When ScPdPtAl (F-43m) is calculated with DFT (r2SCAN), the V/N is 15.9 Å^3/atom.

We ran DFT (r2SCAN) on YPd4Au7 (P-1) and found that its Y-4d N(E_F) per eV per Y atom is 0.40, its Pd-4d N(E_F) per eV per Pd atom is 0.26 and its Au-5d N(E_F) per eV per Au atom is 0.089.

When Y6NSe3S2 (C2/m, no. 12) is calculated with DFT (r2SCAN), the average Bader charge of Y is 1.71 e, the average Bader charge of N is -2.15 e, the average Bader charge of Se is -1.51 e and the average Bader charge of S is -1.79 e.

When FeNi2Zn (I4/mmm) is calculated with DFT (r2SCAN), the modulus of elasticity in shear is 79.2 GPa, the E-modulus is 208 GPa, the Poisson's ratio σ is 0.31, the crystallographic density D_x is 8.65 g cm⁻³, the K is 182 GPa and the universal anisotropic index is 1.6.

We ran r²SCAN+rVV10 on La6SbP2Te3 (C2/m, no. 12) and found that its intensity reflection coefficient at 450 nm is 31 %, its intensity reflection coefficient at 550 nm is 28 %, its intensity reflection coefficient at 633 nm is 24 % and its intensity reflection coefficient at 650 nm is 23 %.

When SnNb2Hf (P4/mmm, no. 123) is calculated with DFT (r2SCAN), the average Bader charge of Hf is 0.97 e, the average Bader charge of Nb is 0.10 e and the average Bader charge of Sn is -1.16 e.

When RuLiNa2F6 (P21/c, no. 14) is calculated with DFT (r2SCAN), the V/N is 11.3 Å^3/atom.

When Ga2PdZr2 (P4/mbm, no. 127) is calculated with DFT (r2SCAN), the Zr-4d N(E_F) per eV per Zr atom is 0.70, the Pd-4d N(E_F) per eV per Pd atom is 0.17, the Ga-4s N(E_F) per eV per Ga atom is 0.019 and the Ga-4p N(E_F) per eV per Ga atom is 0.16.

When Ga7Zn5Sr (Imm2, no. 44) is calculated with DFT (r2SCAN), the intensity reflection coefficient at 450 nm is 81 %, the intensity reflection coefficient at 550 nm is 79 %, the intensity reflection coefficient at 633 nm is 81 % and the intensity reflection coefficient at 650 nm is 81 %.

When Mo4Na2O13 (P-1, no. 2) is calculated with DFT (r2SCAN), the formation energy from the elements is -2.14 eV atom⁻¹.

We ran DFT (r2SCAN) on Rh4Ca4Si3 (C2/c, no. 15) and found that its closest Rh–Si contact distance is 2.36 Å and its closest Ca–Rh contact distance is 2.90 Å.

We ran r²SCAN+U shifted to the HSE06 gap on TcUCr2O8 (Cmmm, no. 65) and found that its calculated onset energy in excess of the band gap E_g is 0.66 eV, its E_onset (direct absorption, α = 10/μm) is 2.25 eV, its absorption coefficient at 589 nm from direct transitions is 6.9 per μm and its ideal solar cell efficiency η (thickness L = 0.5 μm, direct absorption) is 15.8 %.

When Pt2Ni2La3Ge4 (Immm, no. 71) is calculated with DFT (r2SCAN), the closest Ni–Ge contact distance is 2.38 Å, the closest Pt–Ge contact distance is 2.48 Å, the closest La–Ni contact distance is 3.21 Å and the closest La–Pt contact distance is 3.25 Å.

We ran r²SCAN+rVV10 on PdBa2AsH (P21/m, no. 11) and found that its formation energy from the elements is -0.96 eV atom⁻¹.

We ran r²SCAN+rVV10 on PdSr2Sb3 (Pmm2, no. 25) and found that its total DOS at the Fermi energy calculated with SOC is 0.32 per eV per atom.

We ran DFT (r2SCAN) on AlRhNiHf (F-43m, no. 216) and found that its CIE 1976 lightness is 68, its CIELAB red-green coordinate a* is 3, its b* (CIELAB color) is -5 and its CIELAB chroma C* is 5.